Calculated properties

compound & case & method & remark & core-level C 1s binding-energy shift (relative to C bonded to H, C and N in gaseous imidazole, 1.37 and 1.37 Å from its heavy neighbours) [eV] \\
\hline
a-SiO2 (4.1 OH/nm²) & C atom (in a molecule with no bond to the surface; bonded to H, C and N; one of 2 alike) of intact adsorbed imidazole, coverage 0.69 per nm² & PBEsol ΔSCF on r2SCAN+rVV10 geometries & not checked against measurements; one small patch, and a learned potential made the glass; the surface is metastable, as it has a lower form & -0.12 \\